Calculated properties

HfAuSi₂ in P4/nmm
functional: BLYP
E_form: -0.13 eV per atom

CaTiPb2O6 in P4mm, -0.75% biaxial strain in the (001) plane
functional: GW (G0W0@PBE)
calculated smallest valence-to-conduction band gap at the same k-point: 2.510 eV